Task: estimate the r2SCAN result for LiNiCl3 [R3c].
Answer: ρ 3.14 g/cm³, energy relative to competing phases 53 meV atom⁻¹ and cohesion energy 3.44 eV per atom

Task: estimate the r²SCAN+rVV10 result for KCuZrTe<sub>3</sub> [Cmcm].
Answer: ρ 5.53 g/cm³, energy relative to competing phases -42 meV atom⁻¹, cohesion energy 4.04 eV per atom and N(E<sub>F</sub>) 0.05 per eV per atom

Q: What does rev-vdW-DF2 give for PtGeI<sub>6</sub> [R3]?
A: The ρ is 6.04 g/cm³.

Q: What does r2SCAN give for Na<sub>2</sub>LiBO<sub>3</sub> [P2<sub>1</sub>/m]?
A: The ρ is 2.48 g/cm³, the energy relative to competing phases is 38 meV atom⁻¹ and the cohesion energy is 4.84 eV per atom.